Simulation summary

Task: estimate the r2SCAN+rVV10 result for monoclinic Br4Gd4Os (C2/c).
Answer: effective mass of electrons along the crystallographic c axis 0.80 mₑ, effective mass of electrons normal to the (100) plane 6.9 mₑ and conduction-band effective mass along b 9.6 mₑ